Computed values

Formula  Case  Method  Remark  Result
amorphous InGaZnO4 of low density (5.53 g/cm³)  O atom (neighbours Ga at 1.85 Å (which has 4 O), Zn at 1.87 Å (3 O), Ga at 2.13 Å (5 O), In at 2.28 Å (6 O)), defect-free, quenched sample 3  LAK ΔSCF on r2SCAN geometries  not checked against measurements; a learned potential made the glass  E_B(O 1s) − ⟨E_B(O 1s, defect-free film)⟩ 0.25 eV
the Σ25 (430)[001] symmetric tilt grain boundary in diamond-cubic C  -  DFT (PBEsol)  not checked against measurements  work of separation (W_sep) 8.23 J m-2
electron-attachment-induced CO loss from gas-phase RhCl(CO)3 giving RhCl(CO)2⁻  -  PBE0-D3(BJ)//ωB97X-D3(BJ)  not checked against measurements  thermochemical threshold E_th(0 K) -0.86 eV
hydroxylated (0001) slab of wurtzite ZnO (bridging OH: 5.6 nm⁻²)  C atom (in C3H9Si; bonded to 3 H and Si; one of 3 alike) of reacted SiMe3Cl (split into C3H9Si (on O) and Cl (on Zn)), θ = 0.92 nm⁻²  HSE06 ΔSCF on r2SCAN+rVV10 geometries  not checked against measurements; the slab has an unscreened polarization field; other products may be lower  C 1s core-level shift with respect to C bound to 3 H and Si in gaseous trimethylchlorosilane -2.81 eV
free pair of neutral carbon and aluminum atoms  lowest electronic state identified  scalar-relativistic r2SCAN  -  highest occupied one-electron energy level at an internuclear separation of 0.07 Å -2.16 eV; highest occupied one-electron energy level at an internuclear separation of 0.1 Å -2.10 eV; highest occupied one-electron energy level at an internuclear separation of 0.125 Å -1.93 eV; highest occupied one-electron energy level at an internuclear separation of 0.15 Å -2.04 eV; highest occupied one-electron energy level at an internuclear separation of 0.2 Å -9.50 eV; highest occupied one-electron energy level at an internuclear separation of 0.25 Å -7.72 eV
sp²-hybridized amorphous BN  one H2 molecule  PBE0-D3(BJ) on r2SCAN+rVV10 geometries  not checked against measurements; the glass is a bond-switching model; for the intact gas, which may also react with the glass; in some cells the gas reacts beyond the saddle  median percolation barrier for permeation through 5 glass cells, each measured from the free gas 1.29 eV; median diffusion activation energy E_D (5 cells, maximum along the most favourable pathway through the glass, measured from the most stable site) 1.47 eV
gaseous GeCl2(OH2)  name: aquadichlorogermanium  PBE0-D3(BJ)//ωB97X-D3(BJ)  not checked against measurements  vertical ionisation energy (VIE) 9.77 eV; ionization energy (adiabatic) 9.02 eV; AEA to a weakly bound anionic complex of fragments 1.39 eV; vertical detachment energy of the anion (weakly bound fragments) 2.10 eV
the reaction Ir(CH2CHCH2)2* → Ir(CH2CHCH2)* + CH2CHCH2* on Al/Ir-terminated IrAl(110)  -  r2SCAN+rVV10//rev-vdW-DF2  the same calculation in rev-vdW-DF2 missed its lab check; a bond is so stretched that an adsorbate may be little more than its pieces; no saddle, and the path may rise further  peak energy of the proposed reaction pathway with respect to the adsorbed reactant 0.47 eV
polar orthorhombic (Pca21) Hf0.5Zr0.5O2 with Y on 3.12% of the cation sites, Sc on 3.12% of the cation sites and compensating vacancies on 1.56% of the O sites  stress-free, one quasi-random Hf15Zr15YScO63 cell, uniform polarization reversal with the polar and spacer layers swapping roles  DFT (r2SCAN)  not checked against measurements  ΔE(reversed − initial), same dopant site occupancy 17.1 meV per formula unit; ½ΔP on switching, c-axis component 47.6 μC cm⁻²
H-covered AlN(0001)-2×2 with N adatoms  reaction GaH(g) → GaH* (adsorption of a growth species), 1.00 nm² cell  r2SCAN+rVV10  not checked against measurements; a bond of the slab itself opens  adsorption energy (negative values indicate binding) -2.05 eV
the aqueous cleavage of the Ge-Si bond of GeH2(SiH3)-SiH3 (a cluster model of SiGe) by water  3 further explicit waters, in pure water, direct path with no adduct  LC-ωPBE-D3(BJ)/SMD//B3LYP-D4  this method missed its lab check; in ωB97M-V/SMD it lies below a neighboring minimum, so is no barrier from that side  ΔG(separated reactants → TS2) at 25 °C with 2 H transfers in TS2 190.1 kJ mol⁻¹
2H-MoTe2  C_{Te}, atoms exchanged with reservoirs of the pure elements  rev-vdW-DF2 with HSE06 band edges  not checked against measurements  defect formation energy at mid-gap 2.55 eV; favored charge state for the Fermi level at the gap center 0.00 e
diffusion of the Sc self-interstitial along the coincidence interface of Al3Sc(111) with O-terminated α-quartz SiO2(0001)  matched at 3:4 surface cells, rotated by 30°, SiO2 strained by 1.7% and 1.7%  DFT (PBEsol)  the same calculation in r2SCAN missed its lab check; an idealized interface; metastable, as the host can rebuild around the defect; the defect's lowest form includes an antisite, and might come apart; a lower structure may exist  ΔE_seg (reference: same defect in bulk Al3Sc, negative = segregation favored) -4.58 eV
free pair of neutral nickel and tin atoms  lowest-energy state found, ratio of the interatomic potential to the unscreened nuclear repulsion  scalar-relativistic r2SCAN  not checked against measurements  screening function at r = 0.3 Å 0.130; screening function at r = 0.35 Å 0.102; screening function at r = 0.4 Å 0.0813; screening function at r = 0.45 Å 0.0659; screening function at r = 0.5 Å 0.0525; screening function at r = 0.6 Å 0.0333
amorphous HfO2 with 6.7×10¹⁴ OH/cm²  reaction O-H* + Hf(NMe2)4 → O-Hf(NMe2)3* + HNMe2 (Hf(NMe2)4 = tetrakis(dimethylamido)hafnium) at a full inhibitor layer of hexamethyldisilazane (bound by SiMe3(NHSiMe3) + H* → SiC3H9* + SiC3H11N; 2.5 per nm²), less one molecule per cell,, 1.19 nm² slab cell, gas phase at 10 Pa  transition-state theory on optB88-vdW//r2SCAN+rVV10  not checked against measurements; from a constrained structure, not a true saddle; one patch of a glass that a learned potential made; the separated products may be too high; the top may be a constrained point on the way into the layer; with estimated vibrations  log10 of the net rate per site in s⁻¹ at 150 °C, ignoring competing reactions 4.1; log10 of the net rate per site in s⁻¹ at 250 °C, ignoring competing reactions 4.0; log10 of the net rate per site in s⁻¹ at 350 °C, ignoring competing reactions 2.9
wurtzite AlN with Mg on 25% of the cation sites and Ta on 12.5% of the cation sites  (0001) film at 0% biaxial strain, one quasi-random Al30Mg12Ta6N48 cell, lowest unconstrained path found for polarization reversal in 48 formula units  r2SCAN+rVV10  -  transition-state volume per cation 22.93 Å³; lattice parameter ratio c/a of the transition-state structure 1.590; calculated bandgap energy (at the transition state) 2.01 eV